DFT results

1. orthorhombic K₄Sr₂₈Sn₁₁Bi₂₈ (P222): r²SCAN+rVV10 largest eigenvalue of κ_lat (r2SCAN, phonon BTE, T = 300 K) 0.33 W/(m K)
2. monoclinic HfSeS₂ (P2₁/m), temperature: 300: r²SCAN+rVV10 largest eigenvalue of κ_lat (r2SCAN, phonon BTE, T = 300 K) 20.51 W/(m K), Tr(κL)/3 of the isotopically pure material at room temperature (BTE, r2SCAN functional) 10.33 W/(m K), τ_4ph⁻¹/τ_tot⁻¹ for heat-carrying modes (r2SCAN-BTE, T = 300 K) 6.9 %, thermal-conductivity-weighted median phonon mean free path at room temperature from r2SCAN BTE calculations 75.9 nm, κL along a at room temperature (BTE, r2SCAN) 8.49 W/(m K), lattice contribution to the thermal conductivity along b at room temperature (Boltzmann transport, r2SCAN meta-GGA) 20.51 W/(m K)
3. orthorhombic Mg₃BiSb₅ (I2₁2₁2₁), temperature: 300: r²SCAN+rVV10 largest eigenvalue of κ_lat (r2SCAN, phonon BTE, T = 300 K) 2.13 W/(m K), Tr(κL)/3 of the isotopically pure material at room temperature (BTE, r2SCAN functional) 1.91 W/(m K), τ_4ph⁻¹/τ_tot⁻¹ for heat-carrying modes (r2SCAN-BTE, T = 300 K) 11.6 %, thermal-conductivity-weighted median phonon mean free path at room temperature from r2SCAN BTE calculations 53.6 nm, κL along a at room temperature (BTE, r2SCAN) 1.73 W/(m K), lattice contribution to the thermal conductivity along b at room temperature (Boltzmann transport, r2SCAN meta-GGA) 1.84 W/(m K)
4. monoclinic GeB₄O₈ (C2), temperature: 300: r2SCAN largest eigenvalue of κ_lat (r2SCAN, phonon BTE, T = 300 K) 52.11 W/(m K), Tr(κL)/3 of the isotopically pure material at room temperature (BTE, r2SCAN functional) 42.35 W/(m K), τ_4ph⁻¹/τ_tot⁻¹ for heat-carrying modes (r2SCAN-BTE, T = 300 K) 5.6 %, thermal-conductivity-weighted median phonon mean free path at room temperature from r2SCAN BTE calculations 179.6 nm, κL along a at room temperature (BTE, r2SCAN) 50.93 W/(m K), lattice contribution to the thermal conductivity along b at room temperature (Boltzmann transport, r2SCAN meta-GGA) 35.79 W/(m K)